DFT results

Calculations on the reaction [C4H7O2]* + HfCl4 → Cl* + [C4H7O2]HfCl3 at a full inhibitor layer of butanoic acid (bound by nPrCOOH + OH* → C4H7O2* + H2O; 3.4 per nm²), less one molecule per cell, on amorphous SiO2 surface with an OH density of 4.1 nm⁻² (at a gas pressure of 10 Pa, in a 1.45 nm² simulation cell) with transition-state theory on HSE06-D3(BJ)//r2SCAN+rVV10 (remark: not checked against measurements; a higher saddle may lie on the way; an unconfirmed saddle; one patch of a glass that a learned potential made; the separated products may be too high; the slab has a lower form; with estimated vibrations) yield a log10 of the site-normalised net rate (s⁻¹) at 150 °C, parallel reactions not considered of -9.6, a log10 of the site-normalised net rate (s⁻¹) at 250 °C, parallel reactions not considered of -5.3 and a log10 of the site-normalised net rate (s⁻¹) at 350 °C, parallel reactions not considered of -2.4.

Calculations on the reaction RuO4 → RuO3* + O* at a full inhibitor layer of acetylacetone (enol) (bound by Hacac → C5H7O2* + ½ H2; 2.5 per nm²), less one molecule per cell, on bare Ru(0001) (1.57 nm² cell, gas at 10 Pa) with transition-state theory on rev-vdW-DF2//r2SCAN+rVV10 (remark: not checked against measurements; other bonds change too; with estimated vibrations) yield a log10 of the site-normalised net rate (s⁻¹) at 150 °C, parallel reactions not considered of 4.3, a log10 of the site-normalised net rate (s⁻¹) at 250 °C, parallel reactions not considered of 4.3 and a log10 of the site-normalised net rate (s⁻¹) at 350 °C, parallel reactions not considered of 4.2.

With transition-state theory on r2SCAN+rVV10, we obtain for the reaction N-H* + BuCCH → N-(BuCCH·H)* (BuCCH = 1-hexyne) on amorphous Si3N4 with 4.3 NH2 and 4.3 NH per nm² (1.16 nm² cell, gas at 10 Pa) (remark: this method missed its lab check on sticking probabilities; its edge-sharing tetrahedra may be unusually reactive; one patch of a glass that a learned potential made; the slab has a lower form; with estimated vibrations) a log10 of the site-normalised net rate (s⁻¹) at 150 °C, parallel reactions not considered of -13.9, a log10 of the site-normalised net rate (s⁻¹) at 250 °C, parallel reactions not considered of -11.5, a log10 of the site-normalised net rate (s⁻¹) at 350 °C, parallel reactions not considered of -9.9 and a log10 of the site-normalised net rate (s⁻¹) at 450 °C, parallel reactions not considered of -8.7.